DFT results

With BLYP, we obtain for IrV₃O₈ in C2/m a density of states within about 0.4 eV of the Fermi level of 0.481 states/eV per atom, a spin polarisation near the Fermi level of 60.29 % and a largest spin moment on one atom of 0.744 μB.
With DFT-PBEsol, we obtain for Sn3C2Ge in P3m1 (-2.4% biaxial strain in the (0001) plane) (remark: doubtful) a density of states within about 0.4 eV of the Fermi level of 0.281 states/eV per atom and an energy relative to the unstrained cell of 11.49 meV/atom.
With DFT-PBEsol, we obtain for GeBiSbTe₄ in C2/m ((001)-plane biaxial strain: -2.4%) (remark: doubtful: the average over energy may be far from the value at the Fermi level itself, and can even change the other way) a density of states within about 0.4 eV of the Fermi level of 0.451 states/eV per atom.
Calculations on Sr₂Ag₅Zn₅ in P6mm ((0001)-plane biaxial strain: +0.5%) with DFT-PBE (remark: doubtful) yield a density of states within about 0.4 eV of the Fermi level of 0.481 states/eV per atom and an energy relative to the unstrained cell of 0.237 meV/atom.
With DFT (LDA), we obtain for pyrite-type nickel disulphide in Pa3̄ (under biaxial strain of +2% in the (001) plane, other dimensions fixed) a density of states within about 0.4 eV of the Fermi level of 0.698 states/eV per atom, an energy relative to the unstrained cell of 9.803 meV/atom and a mean in-plane stress, positive in tension of 5.362 GPa.
With DFT-PBEsol, we obtain for V₄FeS₈ in F4̄3m a density of states within about 0.4 eV of the Fermi level of 0.907 states/eV per atom, a spin polarisation near the Fermi level of -28.09 % and a largest spin moment on one atom of 3.065 μB.
With GFN1-xTB (tight binding), we obtain for GeSi6C7 in R3m (at 1.5 GPa) a density of states within about 0.4 eV of the Fermi level of 0.225 states/eV per atom.
Calculations on NbWS₃Se in C2/m (under biaxial strain of +1.5% in the (100) plane, other dimensions fixed) with GFN1-xTB (tight binding) (remark: doubtful: the cells may differ in a second way, such as a distortion that only some of them made, so their differences needn't come from the stated change) yield a density of states within about 0.4 eV of the Fermi level of 0.564 states/eV per atom and an energy relative to the unstrained cell of 3.895 meV/atom.